Calculated properties

Within r2SCAN ΔSCF on r2SCAN+rVV10 geometries, a surface Ga atom (bonded to 3 As, and to N of the adsorbate; 0.4 Å below the adsorbate-free surface's top heavy atom) beside intact adsorbed HNMe2 on bare, unpassivated (110) GaAs (at a coverage of 0.74/nm²) (remark: its lab check passed, but had no case like this) is found to have a ΔE_B(Ga 2p3/2) relative to the substrate line of 0.06 eV, a ΔBE_initial(Ga 2p3/2) vs. substrate peak of -0.25 eV and a Ga 2p3/2 final-state shift vs. the substrate line of 0.31 eV. A Ga atom (in CH4GaO; bonded to O and C, and to 2 O of the surface) of the adsorbed product of the step O-GaMe2* + H2O → O-GaMe(OH)* + CH4 (earlier: GaMe3 binds at O-H and loses Me as CH4) on hydroxylated β-Ga2O3(010), with 5.8 terminal OH and 5.8 bridging OH per nm² (coverage 0.73 per nm²) was studied in r2SCAN ΔSCF on r2SCAN+rVV10 geometries (remark: not checked against measurements; the product may have lower forms), where its Ga 2p3/2 core-level shift with respect to Ga bound to 3 C in gaseous Ga(CH3)3 equals -0.18 eV, its initial-state Ga 2p3/2 chemical shift relative to Ga bonded to 3 C in gaseous trimethylgallium (GaMe3) equals 0.55 eV and its core-hole screening contribution to the Ga 2p3/2 BE shift, referenced to Ga bonded to 3 C in gaseous TMG equals -0.73 eV. A surface Ga atom (bonded to 3 N, and to Pt of the adsorbate; level with the adsorbate-free surface's top heavy atom) beside reacted Pt(MeCp)Me3 (split into C8H13Pt (on Ga and N) and CH3 (on Ga)) on bare GaN(10-10) (coverage 1.01 per nm²) was studied in HSE06 ΔSCF on r2SCAN+rVV10 geometries (remark: its lab check passed, but had no case like this; other products may be lower), where its ΔE_B(Ga 2p3/2) relative to the substrate line equals 0.02 eV. A surface Ga atom (bonded to 4 O, and to O of the adsorbate; 2.2 Å below the adsorbate-free surface's top heavy atom) beside the adsorbed product of the step O-InCl2* + H2O → O-InCl(OH)* + HCl (earlier: InCl3 monomer binds at O-H and loses Cl as HCl) on a-InGaZnO4 with OH coverage of 6.9 nm⁻² (at a coverage of 0.86/nm²) was studied in r2SCAN ΔSCF on r2SCAN+rVV10 geometries (remark: its lab check passed, but had no case like this; one small patch, and a learned potential made the glass; the surface is metastable, as it has a lower form; the product may have lower forms), where its ΔE_B(Ga 2p3/2) relative to the substrate line equals 0.01 eV, its ΔBE_initial(Ga 2p3/2) vs. substrate peak equals -0.27 eV and its Ga 2p3/2 final-state shift vs. the substrate line equals 0.28 eV. A Ga atom (bonded to 3 C, and to O of the surface) of intact adsorbed GaEt3 on β-Si3N4(0001) slab terminated by 6.0 OH and 6.0 NH per square nanometer of surface (at a coverage of 0.67/nm²) was studied in PBEsol ΔSCF on r2SCAN+rVV10 geometries (remark: not checked against measurements; the surface is metastable, as it has a lower form), where its Ga 2p3/2 core-level shift (CLS) vs. gas-phase TEGa Ga bonded to 3 C equals -1.25 eV. Within r2SCAN ΔSCF on r2SCAN+rVV10 geometries, a Ga atom (in C2H6GaO3; bonded to O and C, and to 2 O of the surface) of the adsorbed product of the step O-GaMe2* + O3 → O-GaMe(OOOMe)* (earlier: GaMe3 binds at O-H and loses Me as CH4) on α-cristobalite SiO2(101) with 4.9 single silanols per nm² (coverage 0.61 per nm²) (remark: not checked against measurements; the product may have lower forms) is found to have a Ga 2p3/2 core-level shift with respect to Ga bound to 3 C in gaseous Ga(CH3)3 of 0.34 eV, an initial-state Ga 2p3/2 chemical shift relative to Ga bonded to 3 C in gaseous trimethylgallium (GaMe3) of 0.69 eV and a core-hole screening contribution to the Ga 2p3/2 BE shift, referenced to Ga bonded to 3 C in gaseous TMG of -0.35 eV. Within HSE06 ΔSCF on r2SCAN+rVV10 geometries, a Ga atom (in C2H6Ga; bonded to 2 C, and to 2 O of the surface) of the adsorbed product of the step O-H* + GaMe3 → O-GaMe2* + CH4 on hydroxylated (-111) surface of monoclinic HfO2 (2.3 terminal OH/nm², 2.3 bridging OH/nm², 2.3 H2O/nm²) (at a coverage of 0.76/nm²) (remark: not checked against measurements; the product may have lower forms) is found to have a Ga 2p3/2 core-level shift with respect to Ga bound to 3 C in gaseous Ga(CH3)3 of -1.27 eV. Within HSE06 ΔSCF on r2SCAN+rVV10 geometries, a surface Ga atom (bonded to 3 As, and to O of the adsorbate; 0.4 Å below the adsorbate-free surface's top heavy atom) beside reacted H2O2 (split into OH (on As) and OH (on Ga)) on bare, unpassivated (110) In0.5Ga0.5As (at a coverage of 0.69/nm²) (remark: its lab check passed, but had no case like this; the alloy is an ordered stand-in; other products may be lower) is found to have a ΔE_B(Ga 2p3/2) relative to the substrate line of -0.46 eV.